First-principles data

Q: What does r²SCAN give for BaPt<sub>2</sub>O<sub>6</sub> [P-31m]?
A: The average volume per atom is 15.3 Å3/atom.

Q: What does r2SCAN+rVV10 give for B2 CoAl?
A: The average volume per atom is 11.3 Å3/atom.